Simulation summary

## zinc indium gallium oxide ZnInGaO$_4$ (space group R3m), vacant O lattice site, ordered structure, O site coordinated by 1 Ga and 3 Zn, neutral charge state
r2SCAN results
remark: a lower structure may have been missed; this charge state may not be the stable one
vacancy–Zn distance (3 nearest Zn atoms): 1.72 angstrom
d(vacancy–Ga) for the closest Ga: 2.25 angstrom